Simulation summary

Calculations on Rb3HTe in Pm-3m with HSE yield a calculated direct band gap of 3.56 eV.
With r²SCAN, we obtain for Na8SiO6 in P63cm a compression modulus of 54 GPa.
Calculations on the (001) surface of CsCuHfSe2S in Cmcm with r²SCAN yield a surface formation energy of 0.38 J m-2.
With r²SCAN, we obtain for a (1 1 0) slab of LiTa3Os4 in I4_1/amd a surface formation energy of 3.07 J m-2.